Q: What does PBE+D4 give for tetragonal B2SbP (P-4m2)?
A: The volume is 14.4 Å³/atom.